Simulation summary

At the r2SCAN+rVV10 level, InBi3Te4 (Pm) shows a plasma frequency along a of 1.11 eV, a plasma frequency along b of 1.09 eV, a plasma frequency along c of 0.69 eV and a highest plasma frequency of any direction of 1.11 eV.